DFT results

## gaseous W(CO)4(PH3), name: tetracarbonyl(phosphine)tungsten
PBE0-D3(BJ)//ωB97X-D3(BJ) results
remark: not checked against measurements
vertical ionisation energy (VIE): 7.85 eV
IE_ad: 7.72 eV
vertical electron affinity EA_v: 1.60 eV
adiabatic electron affinity: 1.83 eV
vertical detachment energy (VDE) of the anion: 2.12 eV

## Σ33 (714)[11-2] symmetric tilt grain boundary in fcc Rh
PBEsol + Landauer transport results
remark: the same calculation in r2SCAN missed its lab check; the boundary changed form in its last relaxation
specific resistance (resistance × area): 0.362 fΩ m²
⟨R⟩, average electron reflection probability: 45.8 %
area-normalised Landauer conductance, G/A: 1.265 ×10¹⁵ S/m²

## ZrCp(NMe2)3 adsorbed on bare CoSi2(111), ending in a Si-Co-Si trilayer, molecular adsorption, coverage 0.91 nm⁻²
vdW-DF2 results
remark: not checked against measurements
E_ad (negative values indicate attraction to the surface): -0.42 eV

## the gas-phase addition MoOCl3 + BH3 → MoH(BH2O)Cl3
transition-state theory with Eckart tunneling on ωB97M-V//ωB97X-D3(BJ) results
remark: not checked against measurements; part of the path wasn't followed, so the barrier may be higher; overstated, as the saddle lies below the reactants; may be far slower at low pressure
log10 of the high-pressure-limit rate constant (cm³ molecule⁻¹ s⁻¹) at 100 °C: -11.6
log10 of the high-pressure-limit rate constant (cm³ molecule⁻¹ s⁻¹) at 200 °C: -12.0
log10 of the high-pressure-limit rate constant (cm³ molecule⁻¹ s⁻¹) at 300 °C: -12.3
log10 of the high-pressure-limit rate constant (cm³ molecule⁻¹ s⁻¹) at 400 °C: -12.5

## V_Ge near the interface of a pseudomorphic Si₀.₇₅Ge₀.₂₅ epilayer on Si(001), 3.4 Å into Si₀.₇₅Ge₀.₂₅ from interface no. 1, site having 2 Ge and 2 Si atoms as bonding partners
HSE06 results
remark: one site in one model
M_tot (spin) for charge state +2: 0.00 Bohr magnetons
closest Ge–Ge distance across the vacancy at charge +2: 3.75 angstrom

## TiN(100) (clean surface), reaction Ru(tmm)(CO)3 → Ru(tmm)(CO)2* + CO* (Ru(tmm)(CO)3 = tricarbonyl(trimethylenemethane)ruthenium) at a full inhibitor layer of hexanethiol (bound by HexSH → C6H13S* + ½ H2; 5.6 per nm²), less one molecule per cell,, 1.78 nm² supercell, gas pressure 10 Pa
transition-state theory on optB88-vdW//r2SCAN+rVV10 results
remark: not checked against measurements; a higher saddle may lie on the way; from a constrained structure, not a true saddle; its electronic state is in doubt; with estimated vibrations
log10 of the first-order rate constant for reaction of the adsorbed species, in s⁻¹, at 250 °C: -11.5

## amorphous phase of In-Ga-Zn-O with 1:1:4 cation stoichiometry, Ga atom (bonded to 4 O; 3.49 Å from the defect) at an O vacancy holding one H (charge -1; as H on metal; the missing O was bonded to 1 In and 3 Zn; nearest metals Zn at 1.6 Å, Zn at 1.8 Å, In at 2.0 Å, Zn at 2.1 Å and Zn at 3.5 Å)
r2SCAN results
remark: not checked against measurements; a learned potential made the glass; it may ionize in a larger cell; metals trap two of the electrons, and in HSE06 such forms are almost never as stable as charge +1; without the cell's charged background, about 0.2 eV higher per unit of positive charge; with the core hole its sign may differ
initial-state Ga 1s core-level shift (CLS) from the mean Ga binding energy in the defect-free film: 0.15 eV
initial-state chemical shift of the Ga 1s XPS binding energy from the same atom's defect-free value: -0.05 eV

## lutetium-doped Ga₀.₇₅Sc₀.₂₅N, hexagonal BN-like polymorph with planarity enforced, 8.33% cation-site doping, σ = 0, single SQS configuration, Ga₃₂Sc₁₂Lu₄N₄₈
r2SCAN+rVV10 results
remark: not checked against measurements
a-axis lattice constant: 3.464 angstrom
c-axis length: 4.583 angstrom

## gas-phase dissociation GeMeBr⁻ → GeBr + CH3⁻
ωB97M-V//ωB97X-D3(BJ) results
remark: not checked against measurements
dissociation energy at 0 K: 3.72 eV

## α-Si3N4 in P31c, Pb on Si's site, on the 6c site with 4 N neighbours at a mean 1.74 Å, in the growth that favours it most, with chemical potentials relative to the elements of 0 eV for Pb and -1.6 eV for Si
r2SCAN with HSE06 band edges results
remark: not converged with the cell's size; not checked against measurements
ΔE_f(q = 0) with the Fermi energy at the VBM: 5.47 eV
ΔE_f(q = -1) with the Fermi energy at the VBM: 9.28 eV
ΔE_f(q = -2) with the Fermi energy at the VBM: 12.10 eV
E_form (E_F at midgap): 5.47 eV

## clean (111) surface of copper, inhibitor layer of phenol (bound by phenol → C6H5O* + ½ H2), 1.48 nm² periodic slab model
rev-vdW-DF2//r2SCAN+rVV10 results
remark: r2SCAN+rVV10 missed its lab check on layers' densities and losses
mean reaction energy of the molecules added between 0 and 0.7 per nm²: -0.28 eV
mean reaction energy of the molecules added between 0.7 and 1.3 per nm²: -0.39 eV
mean reaction energy of the molecules added between 1.3 and 2 per nm²: -0.36 eV
mean reaction energy of the molecules added between 2 and 2.7 per nm²: -0.35 eV
mean reaction energy of the molecules added between 2.7 and 3.4 per nm²: -0.65 eV
mean reaction energy of the molecules added between 3.4 and 4 per nm²: -0.18 eV

## diamond cubic Si in Fd-3m, interstitial Au, in its lowest form at each charge
r2SCAN results
defect relaxation volume in charge state +1 at E_F = E_VBM: 18.6 Å³
relaxation volume for q = +1, E_F at the CBM: 15.8 Å³
strain derivative of the defect formation energy, dE_f/dε, for biaxial tension in the (001) plane, q = +1, E_F at the VBM: -143 meV/%
dE_f/dε for uniaxial stress ∥ [110] (ε > 0 in tension, q = +1, E_F = E_VBM, min. over orientations): -78 meV/%
max. dE_f/dε over orientations (uniaxial stress ∥ [110], tensile ε > 0, q = +1, E_F = E_VBM): -56 meV/%